Simulation summary

At the DFT (r2SCAN) level, migration of the chlorine interstitial in TiSi2 [No. 63] (Cl kicks out Si and takes its lattice site en route) (remark: not checked against measurements; one hop wasn't confirmed by a DFT saddle, so a barrier may be higher; reaching this path from the most stable site may cost more) shows a migration barrier for diffusion within the (010) plane (without zero-point energy) of 0.92 eV and a migration barrier for diffusion within the (010) plane (with zero-point energy) of 0.88 eV.